Computed values

monoclinic ZrMg2O4 (space group #12) / PBEsol / harmonic average of the effective mass of holes over crystal directions 0.923 m₀ / Hill shear modulus 59.10 GPa / VRH Young's modulus 154.8 GPa / Poisson's ratio νH in the Hill approximation 0.309 / speed of sound (longitudinal, polycrystalline) 7.548 km s⁻¹